First-principles data

Calculations on HfTi2B2C2 (R-3m) with r2SCAN yield a net spin moment of 0.00 Bohr magnetons per atom.
With r2SCAN, we obtain for La2Al3O6N (#113) a net spin moment of 0.00 Bohr magnetons per atom.
Calculations on BeGa2GeN4 (#121) with r2SCAN yield a net spin moment of 0.00 Bohr magnetons per atom.
Calculations on NiIrO3 (#148) with r2SCAN yield a net spin moment of 0.20 Bohr magnetons per atom.
Calculations on Nb3Cu (#129) with r2SCAN yield a net spin moment of 0.00 Bohr magnetons per atom.
Calculations on Sm6Ni15Sb10 (#176) with r²SCAN+rVV10 (remark: 4f moments left out) yield a net spin moment of 0.00 Bohr magnetons per atom.
Calculations on TiMoTc2 (#225) with r2SCAN yield a net spin moment of 0.00 Bohr magnetons per atom.
Calculations on ordered Mg0.5Zn0.5O (#33) with HSE06 yield a net spin moment of 0.00 Bohr magnetons per atom.
Calculations on ZnAl2S4 (Fd-3m) with r²SCAN+rVV10 yield a net spin moment of 0.00 Bohr magnetons per atom.
Calculations on MgNbTe2Cl (#156) with HSE06+D3 yield a net spin moment of 0.00 Bohr magnetons per atom.
Calculations on MgIr2O6 (#150) with r2SCAN yield a net spin moment of 0.00 Bohr magnetons per atom.
Calculations on Ba3P (#162) with r²SCAN+rVV10 yield a net spin moment of 0.00 Bohr magnetons per atom.
Calculations on Ti2GaN MAX phase with PBEsol yield a net spin moment of 0.00 Bohr magnetons per atom.
With r²SCAN+U, we obtain for BaBi2Co2O8 (#148) a net spin moment of 0.00 Bohr magnetons per atom.
Calculations on CsNaSnF6 (#60) with r2SCAN yield a net spin moment of 0.00 Bohr magnetons per atom.
Calculations on C40 vanadium disilicide (#180) with r2SCAN (remark: the magnetic order is undecided) yield a net spin moment of 0.06 Bohr magnetons per atom.
With r2SCAN, we obtain for Li5AgTa2Te8 (I-4m2) a net spin moment of 0.00 Bohr magnetons per atom.
Calculations on TaNb6Al (I4/mmm) with r2SCAN yield a net spin moment of 0.00 Bohr magnetons per atom.
Calculations on ScMgZr2Tc8 (P3m1) with r2SCAN yield a net spin moment of 0.00 Bohr magnetons per atom.
Calculations on AgScSe2 (P-3m1) with r2SCAN yield a net spin moment of 0.00 Bohr magnetons per atom.
With r2SCAN, we obtain for Ti7N6 (#148) a net spin moment of 0.00 Bohr magnetons per atom.
Calculations on α-NiS (P63/mmc) with r2SCAN yield a net spin moment of 0.00 Bohr magnetons per atom.
Calculations on ordered Ge0.5Si0.5OsS2 (#1) with r2SCAN yield a net spin moment of 0.00 Bohr magnetons per atom.
Calculations on PdPb3Bi2 (#140) with optB86b-vdW yield a net spin moment of 0.00 Bohr magnetons per atom.
With r²SCAN+rVV10, we obtain for Os3P3Te2Se (P21/c) a net spin moment of 0.00 Bohr magnetons per atom.
Calculations on SrCaPbMoO6 (Pc) with r2SCAN yield a net spin moment of 0.00 Bohr magnetons per atom.
Calculations on Ta2PtSe2 (#139) with r²SCAN+rVV10 yield a net spin moment of 0.00 Bohr magnetons per atom.
Calculations on AcBi2 (#64) with r²SCAN+rVV10 yield a net spin moment of 0.00 Bohr magnetons per atom.
With r2SCAN, we obtain for Pd7Au2O10 (#2) a net spin moment of 0.00 Bohr magnetons per atom.
With B3LYP, we obtain for Ti9Sn4O26 (#141) a net spin moment of 0.00 Bohr magnetons per atom.
With r²SCAN+rVV10, we obtain for Na4InGa3Bi2Sb14 (Pm) a net spin moment of 0.00 Bohr magnetons per atom.
Calculations on AgNb3Ru3Te8 (#146) with PBEsol yield a net spin moment of 0.00 Bohr magnetons per atom.